Q: What does ωB97X-D3(BJ) give for the gas-phase oxidative addition MoHCp(CO)2 + CH3CH2I → MoH(C2H5)CpI(CO)2?
A: The Hirshfeld atomic charge q(Mo) in the product is 0.38 e.

Task: estimate the ωB97X-D3(BJ) result for the gas-phase reaction MoOF4 + Si(NH2)4 → Mo(NHSi(NH2)3)(OH)F4 (second reactant: a molecular model of an amino group; surface modeled: silicon nitride) (remark: the new group bends back onto the metal, which a surface may not allow; a species has a lower, rearranged form).
Answer: Hirshfeld atomic charge q(Mo) in the product 0.99 e